Within optB86b-vdW, a SnS2 bilayer with antiparallel layers shifting laterally from AbC AcB to AbC BaC stacking order (under -2% biaxial strain, stacking listed bottom to top, anions in uppercase) (remark: not checked against measurements; sensitive to the choice of valence shells) is found to have an interlayer adhesion energy of 20.09 meV Å⁻², a sliding activation barrier Ea of 16.32 meV per unit cell, an activation energy per unit area for layer sliding of 1.458 meV Å⁻² and a peak interlayer shear stress τ_max of 356 MPa.
Within r2SCAN+rVV10, a parallel bilayer of HfSe2 sliding from AbC AbC to AbC BcA stacking (sites lettered from the bottom, anions in capitals) (remark: not checked against measurements) is found to have an interlayer binding energy (in AbC AbC stacking) of 17.62 meV/Å², a sliding barrier (out of AbC AbC stacking) of 28.23 meV per unit cell, a sliding barrier per area (out of AbC AbC stacking) of 2.320 meV/Å², a sliding barrier (out of AbC BcA stacking) of 4.47 meV per unit cell and a peak interlayer shear stress (out of AbC AbC stacking) of 442 MPa.
Within DFT-LDA, a stack of MoSe2, MoSe2 and WSe2 (bottom to top) in AbA BcB AbA stacking (stacking sequence read from the bottom up, capital letters denote anions, lattice-matched by strain) (remark: not checked against measurements; the LDA lacks long-range dispersion) is found to have a binding energy per interface between layers of 12.94 meV Å⁻².
Within DFT-LDA, a parallel two-layer stack of SnS2 on ZrS2 during interlayer slip from the AbC AbC state to the AbC BcA state (stacking sequence read from the bottom up, capital letters denote anions, lattice-matched by strain) (remark: not checked against measurements; the LDA lacks long-range dispersion) is found to have an interlayer binding energy (in AbC AbC stacking) of 12.17 meV/Å².
a parallel bilayer of MoSe2 sliding from AbA BcB to AbA CaC stacking (at -1% biaxial strain, sites lettered from the bottom, anions in capitals) was studied in DFT-LDA (remark: not checked against measurements; the LDA lacks long-range dispersion), where its interlayer adhesion energy equals 12.82 meV Å⁻².
a 5-layer stack of BN in Ab Ca Ab Bc Ca stacking (sites lettered from the bottom, anions in capitals) was studied in r2SCAN+rVV10 (remark: not checked against measurements), where its binding energy per interface between layers equals 21.53 meV Å⁻².
a parallel bilayer of HfS2 on H-MoTe2 sliding from AbA BcA to AbA CaB stacking (sites lettered from the bottom, anions in capitals, strained to a common lattice) was studied in optB86b-vdW (remark: not checked against measurements; rough, as the gap is nearly or fully closed; sensitive to the choice of valence shells), where its interlayer binding energy (in AbA BcA stacking) equals 24.34 meV/Å², its sliding barrier (out of AbA BcA stacking) equals 33.53 meV per unit cell, its sliding barrier per area (out of AbA BcA stacking) equals 3.050 meV/Å², its energy barrier along the sliding pathway from the AbA CaB-stacked structure equals 2.36 meV per unit cell and its peak interlayer shear stress (out of AbA BcA stacking) equals 553 MPa.
Within r2SCAN+rVV10, a stack of α-In2Se3-type In2S3 (fourfold side up), α-In2Se3-type In2S3 (fourfold side down) and α-In2Se3-type In2S3 (fourfold side down) (bottom to top) in AcBbA BcCaB CaAbC stacking (registry given bottom first, anions in caps) (remark: not checked against measurements; rough, as the gap is nearly or fully closed) is found to have a binding energy per interface between layers of 15.63 meV Å⁻², an electrostatic potential of the top vacuum region relative to the bottom one of -1317.4 mV and a vertical electric polarisation P_2D (upwards taken as positive) of -11.665 pC/m.
a parallel bilayer of GaSe-type AlS on H-MoTe2 sliding from AbA BccB to AbA CaaC stacking (sites lettered from the bottom, anions in capitals, strained to a common lattice) was studied in optB86b-vdW (remark: not checked against measurements; sensitive to the choice of valence shells), where its interlayer binding energy (in AbA BccB stacking) equals 21.53 meV/Å², its sliding barrier (out of AbA BccB stacking) equals 18.45 meV per unit cell, its sliding barrier per area (out of AbA BccB stacking) equals 1.700 meV/Å², its sliding barrier (out of AbA CaaC stacking) equals 9.36 meV per unit cell and its peak interlayer shear stress (out of AbA BccB stacking) equals 384 MPa.
a parallel bilayer of MoSi2N4 sliding from AbBcBbA BcCaCcB to AbBcBbA CaAbAaC stacking (sites lettered from the bottom, anions in capitals) was studied in optB86b-vdW (remark: not checked against measurements; sensitive to the choice of valence shells), where its interlayer adhesion energy equals 26.75 meV Å⁻², its sliding activation barrier Ea equals 11.58 meV per unit cell, its activation energy per unit area for layer sliding equals 1.587 meV Å⁻² and its peak interlayer shear stress τ_max equals 474 MPa.
Within DFT-LDA, a 5-layer stack of MoS2 in AbA BcB AbA BaB AcA stacking (sites lettered from the bottom, anions in capitals) (remark: not checked against measurements; the LDA lacks long-range dispersion) is found to have a binding energy per interface between layers of 12.66 meV Å⁻².
Within optB86b-vdW, a van der Waals heterostructure of monolayer WSe2 on polar monolayer In2S3 (α-In2Se3 structure) (30°-twisted 2×2-on-√3×√3 heterostructure, misfit strain in the polar layer, its tetrahedral side in contact, its dipole directed toward WSe2) (remark: not checked against measurements) is found to have an interlayer adhesion energy of 18.19 meV Å⁻² and an interlayer distance between facing atomic planes of 3.380 angstrom.
Within rev-vdW-DF2, a SnSe2 bilayer with antiparallel layers shifting laterally from AbC AcB to AbC BaC stacking order (under +2% biaxial strain, stacking listed bottom to top, anions in uppercase) (remark: not checked against measurements; sensitive to the choice of valence shells) is found to have an interlayer adhesion energy of 19.20 meV Å⁻², a sliding activation barrier Ea of 31.48 meV per unit cell, an activation energy per unit area for layer sliding of 2.371 meV Å⁻² and a peak interlayer shear stress τ_max of 526 MPa.
Within rev-vdW-DF2, a 0°-aligned WS2 bilayer undergoing interlayer slip from AbA-BcB to AbA-CaC stacking (under -4% biaxial strain, stacking listed bottom to top, anions in uppercase) (remark: not checked against measurements; sensitive to the choice of valence shells) is found to have an interlayer adhesion energy of 23.08 meV Å⁻², a sliding activation barrier Ea of 12.92 meV per unit cell, an activation energy per unit area for layer sliding of 1.611 meV Å⁻² and a peak interlayer shear stress τ_max of 464 MPa.
a stack of MoS2, MoS2 and WS2 (bottom to top) in AbA BaB CbC stacking (stacking sequence read from the bottom up, capital letters denote anions, lattice-matched by strain) was studied in DFT-LDA (remark: not checked against measurements; the LDA lacks long-range dispersion), where its binding energy per interface between layers equals 12.76 meV Å⁻².
a parallel two-layer stack of PtS2 on HfS2 during interlayer slip from the AbC AbC state to the AbC BcA state (stacking sequence read from the bottom up, capital letters denote anions, lattice-matched by strain) was studied in DFT-LDA (remark: not checked against measurements; the LDA lacks long-range dispersion), where its interlayer binding energy (in AbC AbC stacking) equals 14.32 meV/Å².
a bilayer of H-MoSTe (Te-Mo-S from the bottom) on WSe2 sliding from AbA BaB to AbA CbC stacking (stacking sequence read from the bottom up, capital letters denote anions, lattice-matched by strain) was studied in DFT-LDA (remark: not checked against measurements; the LDA lacks long-range dispersion), where its interlayer binding energy for AbA BaB stacking equals 14.62 meV Å⁻².
a bilayer of α-In2Se3 (fourfold side up) on α-In2Se3 (fourfold side down) sliding from AbBcA BaCcB to AbBcA CbAaC stacking (at +2% biaxial strain, sites lettered from the bottom, anions in capitals) was studied in optB86b-vdW (remark: not checked against measurements; sensitive to the choice of valence shells), where its interlayer adhesion energy equals 20.35 meV Å⁻² and its peak interlayer shear stress τ_max equals 400 MPa.
a vertical stack of monolayer WS2 (top) and polar monolayer CuInP2S6 (bottom) (WS2 (2×2) on the copper side of the polar monolayer (1×1), the latter strained to match and polarized toward the interface) was studied in rev-vdW-DF2 (remark: not checked against measurements), where its interlayer adhesion energy equals 17.92 meV Å⁻², its interlayer distance between facing atomic planes equals 3.250 angstrom and its electrostatic potential difference (top vacuum minus bottom vacuum) equals 0.406 V.
Within r2SCAN+rVV10, 5L-WSe2 in the AbA/CaC/AcA/CbC/BcB stacking configuration (registry given bottom first, anions in caps) (remark: not checked against measurements) is found to have a binding energy per interface between layers of 22.21 meV Å⁻², an electrostatic potential of the top vacuum region relative to the bottom one of -0.7 mV and a vertical electric polarisation P_2D (upwards taken as positive) of -0.006 pC/m.
Within r2SCAN+rVV10, a 4-layer stack of H-MoTe2 in AbA CaC AcA CbC stacking (registry given bottom first, anions in caps) (remark: not checked against measurements) is found to have a binding energy per interface between layers of 21.95 meV Å⁻², an electrostatic potential of the top vacuum region relative to the bottom one of 0.0 mV and a vertical electric polarisation P_2D (upwards taken as positive) of 0.000 pC/m.
Within rev-vdW-DF2, a van der Waals heterostructure of monolayer InSe on polar monolayer Ga2Te3 (α-In2Se3 structure) (1×1/1×1 stacking, polar layer strained to match, polarization pointing toward InSe on its tetrahedral side) (remark: not checked against measurements; rough, as the gap is nearly or fully closed) is found to have an interlayer adhesion energy of 16.79 meV Å⁻², an interlayer distance between facing atomic planes of 3.170 angstrom and an electrostatic potential difference (top vacuum minus bottom vacuum) of 0.372 V.
Within rev-vdW-DF2, a parallel two-layer stack of PtSe2 on HfSe2 during interlayer slip from the AbC AbC state to the AbC BcA state (stacking sequence read from the bottom up, capital letters denote anions, lattice-matched by strain) (remark: not checked against measurements; sensitive to the choice of valence shells) is found to have an interlayer binding energy (in AbC AbC stacking) of 20.81 meV/Å², a sliding barrier (out of AbC AbC stacking) of 37.09 meV per unit cell, a sliding barrier per area (out of AbC AbC stacking) of 3.090 meV/Å², a sliding barrier (out of AbC BcA stacking) of 6.38 meV per unit cell and a peak interlayer shear stress (out of AbC AbC stacking) of 627 MPa.
Within rev-vdW-DF2, a van der Waals heterostructure of monolayer HfS2 on polar monolayer Ga2S3 (α-In2Se3 structure) ((1×1)/(1×1) heterostructure, polar layer lattice-matched by strain and polarized away from the HfS2 on its six-coordinate side) (remark: not checked against measurements) is found to have an interlayer adhesion energy of 18.42 meV Å⁻², an interlayer distance between facing atomic planes of 2.970 angstrom and an electrostatic potential difference (top vacuum minus bottom vacuum) of -1.377 V.
a vertical stack of monolayer SnSe2 (top) and polar monolayer CuInP2Se6 (bottom) (SnSe2 on the polar layer's Cu-bearing face, √3×√3 on 1×1 cells twisted by 30°, polar layer strained to fit with its dipole pointing at the interface) was studied in optB86b-vdW (remark: not checked against measurements), where its interlayer adhesion energy equals 21.33 meV Å⁻², its interlayer distance between facing atomic planes equals 3.040 angstrom and its electrostatic potential difference (top vacuum minus bottom vacuum) equals 0.106 V.
a vertical stack of GaSe-type monolayer AlS (top) and polar monolayer α-In2Se3 (bottom) (2×2 on √3×√3 cells, rotated by 30°, the polar layer strained to fit, the polar layer's dipole towards GaSe-type AlS, which lies on its fourfold side) was studied in optB86b-vdW (remark: not checked against measurements), where its interlayer adhesion energy equals 15.74 meV Å⁻², its interlayer distance between facing atomic planes equals 3.400 angstrom and its electrostatic potential difference (top vacuum minus bottom vacuum) equals 1.204 V.
Within DFT-LDA, a 5-layer stack of GaS in AbbA BccB CaaC AbbA BccB stacking (registry given bottom first, anions in caps) (remark: not checked against measurements; the LDA lacks long-range dispersion) is found to have a binding energy per interface between layers of 8.46 meV Å⁻².
an antiparallel bilayer van der Waals heterostructure of SnSe2 on HfSe2 switching from the AbC AcB to the AbC BaC state by sliding (stacking sequence read from the bottom up, capital letters denote anions, lattice-matched by strain) was studied in optB86b-vdW (remark: not checked against measurements; sensitive to the choice of valence shells), where its interlayer binding energy (in AbC AcB stacking) equals 21.02 meV/Å², its sliding barrier (out of AbC AcB stacking) equals 19.83 meV per unit cell, its sliding barrier per area (out of AbC AcB stacking) equals 1.605 meV/Å², its sliding barrier (out of AbC BaC stacking) equals 8.95 meV per unit cell and its peak interlayer shear stress (out of AbC AcB stacking) equals 343 MPa.
a bilayer of H-WSTe (S-W-Te from the bottom) on WSe2 sliding from AbA BcB to AbA CaC stacking (stacking sequence read from the bottom up, capital letters denote anions, lattice-matched by strain) was studied in r2SCAN+rVV10 (remark: not checked against measurements), where its interlayer binding energy (in AbA BcB stacking) equals 22.10 meV/Å², its sliding barrier (out of AbA BcB stacking) equals 19.07 meV per unit cell, its sliding barrier per area (out of AbA BcB stacking) equals 1.991 meV/Å², its energy barrier along the sliding pathway from the AbA CaC-stacked structure equals 13.03 meV per unit cell and its peak interlayer shear stress (out of AbA BcB stacking) equals 501 MPa.
Within r2SCAN+rVV10, a van der Waals heterostructure of monolayer HfSe2 on polar monolayer Ga2Se3 (α-In2Se3 structure) (1×1/1×1 stacking, polar layer strained to match, polarization pointing toward HfSe2 on its tetrahedral side) (remark: not checked against measurements; rough, as the gap is nearly or fully closed) is found to have an interlayer adhesion energy of 16.80 meV Å⁻², an interlayer distance between facing atomic planes of 3.180 angstrom and a sheet density of electrons donated to HfSe2 by the polar layer of 1.13 ×10¹² cm⁻².
Within rev-vdW-DF2, one layer of MoS2 placed on one layer of In2Se3 in its polar α phase (√7×√7 on 2×2 cells, rotated by 19°, the polar layer strained to fit, the polar layer's dipole towards MoS2, which lies on its fourfold side) (remark: not checked against measurements) is found to have an interlayer adhesion energy of 14.81 meV Å⁻², an interlayer distance between facing atomic planes of 3.290 angstrom and an electrostatic potential difference (top vacuum minus bottom vacuum) of 1.047 V.
a stack of α-In2Se3-type Ga2Se3 (fourfold side up), α-In2Se3-type Ga2Se3 (fourfold side up) and α-In2Se3-type Ga2Se3 (fourfold side down) (bottom to top) in AcBbA BaCcB CaAbC stacking (registry given bottom first, anions in caps) was studied in rev-vdW-DF2 (remark: not checked against measurements; rough, as the gap is nearly or fully closed), where its binding energy per interface between layers equals 16.20 meV Å⁻², its electrostatic potential of the top vacuum region relative to the bottom one equals 670.7 mV and its vertical electric polarisation P_2D (upwards taken as positive) equals 5.939 pC/m.